Computed values

r²SCAN+rVV10 gives the IrO₂/o-Hf₀.₅Zr₀.₅O₂/IrO₂ stack in short circuit ((001)-oriented Pca2_1 film, O-terminated (100) electrodes) (8 cation planes thick, ordered alloy, rutile IrO2 strained to fit the film, abrupt single-domain model, polarization counted from cubic fluorite, with 1/2 O removed for each outermost cation at its top interface, polarized away from the top interface, at the interface that the polarization points toward) (remark: not checked against measurements; the film reconstructed here) a number of contacts per unit area between film Zr and electrode O atoms of 6.3 per nm², a minimum d(Zr–O) across the interface (film Zr, electrode O) of 2.02 Å, an average Zr(film)–O(electrode) contact distance of 2.18 Å, a number of contacts per unit area between film Hf and electrode Ir atoms of 6.3 per nm², a minimum d(Hf–Ir) across the interface (film Hf, electrode Ir) of 2.67 Å and an average Hf(film)–Ir(electrode) contact distance of 3.23 Å.